First-principles data

BeTe [F-43m]
functional: r2SCAN+rVV10
energy of the next band above the CBM at the same k-point, relative to the CBM: 0.67 eV
minimum splitting between the top two valence bands near the VBM: 0.00 eV
hole effective mass in the lightest direction: 0.41 m₀
highest hole effective mass in any crystal direction: 0.41 m₀
depth of the highest opposite-spin valence state below the valence band maximum: 0.00 eV
energy separation between the highest and second-highest valence bands at the VBM k-point: 0.00 eV